SnSiGe2 (space group P3m1) was studied in rev-vdW-DF2, where its ΔEf equals 0.1 eV per atom. YMnAl2 (space group Cmcm) was studied in DFT-r2SCAN, where its ΔEf equals -0.4 eV per atom. ZnCoRuTa (space group F-43m) was studied in DFT-HSE06, where its ΔEf equals -0.3 eV per atom. Within DFT-PBEsol, AgMo3 (space group Immm) is found to have a ΔEf of 0.4 eV per atom. Within SCAN+rVV10, lutetium hafnate pyrochlore is found to have a ΔEf of -3.9 eV per atom. Within LAK, Rh2IrMg6 (space group P-3m1) is found to have a ΔEf of -0.4 eV per atom. Al2Ga2As2PSb (space group P2) was studied in PET-OMAD-S (machine-learned potential), where its ΔEf equals -0.3 eV per atom. ZnLaSi3 (space group I-4m2) was studied in MACE-MPA-0 (machine-learned potential), where its ΔEf equals -0.3 eV per atom. Mg3Zr2TiN6 (space group C2/m) was studied in BLYP, where its ΔEf equals -1.4 eV per atom. RhCdTlBr6 (space group P312) was studied in DFT-r2SCAN, where its ΔEf equals -0.9 eV per atom. Within PET-MAD-S 1.6 (machine-learned potential), HgSn2Pb2Te5 (space group Cm) is found to have a ΔEf of -0.3 eV per atom. NbMo2In9 (space group Fmmm) was studied in DFT-HSE06, where its ΔEf equals 0.2 eV per atom. Within r²SCAN+SOC, RhTa (space group P2_1/m) is found to have a ΔEf of -0.5 eV per atom. Within DFT-HSE06, Cd6Se3STe2 (space group C2) is found to have a ΔEf of -0.7 eV per atom. ScGe2NbO6 (space group Amm2) was studied in DFT-r2SCAN, where its ΔEf equals -2.4 eV per atom. Within SevenNet-l3i5+D3(BJ) (machine-learned potential), GaAlNa2Te4 (space group I-42m) is found to have a ΔEf of -0.6 eV per atom.